Calculated properties

Crystal  Functional  Remark  Result
InGaSb$_{2}$(100) [zincblende (110)] covered by Ir$_{3}$Ge$_{7}$(110)  r2SCAN+rVV10 with HSE06 band edges  this method failed a lab check: a barrier's change between two metals on one substrate  Schottky barrier Φ$_{n}$ 0.14 eV; Schottky barrier Φ$_{p}$ -0.03 eV
Pnma GeS(100) on Pnnm FeSe2(001)  r2SCAN+rVV10  -  interface separation energy 0.45 J m⁻²; shortest nearest-neighbour distance across the interface 2.69 angstrom; interfacial dipole energy -0.35 eV
ZrIr$_{2}$/Si(100) interface  r2SCAN with HSE06 band edges  this method failed its lab check  Schottky barrier Φ$_{n}$ 0.48 eV; Schottky barrier Φ$_{p}$ 0.64 eV
RuO$_{2}$/4H-SiC(000$\bar{1}$) interface  r2SCAN with HSE06 band edges  this method failed its lab check  Schottky barrier Φ$_{n}$ 2.30 eV; Schottky barrier Φ$_{p}$ 0.83 eV